DFT results

r2SCAN+rVV10 predicts that Ga3B3N5Sb (P3m1, trigonal) has a mean density of states in a window of roughly ±0.4 eV centred on EF of 0.065 states/eV per atom.